With r2SCAN, we obtain for RhPtZn in Cm, no. 8 a states at Fermi level with spin-orbit coupling of 0.53 per eV per atom and a cohesive energy with spin-orbit coupling of 4.29 eV/atom. With r2SCAN+rVV10, we obtain for BaSn3Sb2 in C2/m a states at Fermi level with spin-orbit coupling of 0.37 per eV per atom. With r2SCAN+rVV10, we obtain for CuZnSn2As4 in I-4, no. 82 a states at Fermi level with spin-orbit coupling of 0.33 per eV per atom. Calculations on ZrTaGa in Ima2, no. 46 with r2SCAN yield a states at Fermi level with spin-orbit coupling of 0.41 per eV per atom. Calculations on La6Au2Zn in Immm, no. 71 with r2SCAN yield a states at Fermi level with spin-orbit coupling of 1.20 per eV per atom. With r2SCAN+rVV10, we obtain for MnPdSb6 in C2/m, no. 12 a states at Fermi level with spin-orbit coupling of 0.43 per eV per atom. With r2SCAN, we obtain for BaMgPdSn2 in P4/nmm, no. 129 a states at Fermi level with spin-orbit coupling of 0.43 per eV per atom. Calculations on PuPt2Si2 in P4/nmm, no. 129 with r2SCAN yield a states at Fermi level with spin-orbit coupling of 0.73 per eV per atom. Calculations on AuSc4Se2S in P2/m, no. 10 with r2SCAN yield a states at Fermi level with spin-orbit coupling of 0.55 per eV per atom. With r2SCAN, we obtain for LaAuZnGe2 in I-4m2 a states at Fermi level with spin-orbit coupling of 0.25 per eV per atom. With r2SCAN, we obtain for PtCu2Zn in I-4m2, no. 119 a states at Fermi level with spin-orbit coupling of 0.26 per eV per atom and a cohesive energy with spin-orbit coupling of 3.90 eV/atom. Calculations on Nb6WRh in I4/mmm, no. 139 with r2SCAN yield a states at Fermi level with spin-orbit coupling of 0.64 per eV per atom and a cohesive energy with spin-orbit coupling of 6.50 eV/atom.